DFT results

compound; case; functional; remark; slab LUMO energy vs. vacuum after reaction, with any gas-phase product removed [eV]
bare α-quartz SiO2(0001), closed by siloxane bridges; "etch step (*O)SiF3 + Cl2(g) → *OCl + SiClF3(g) (Cl2 breaking the last Si-O back bond; once the site has reacted with 3 HF), 1.44 nm² cell"; r²SCAN+rVV10; one edge is a state of the slab's back; -3.67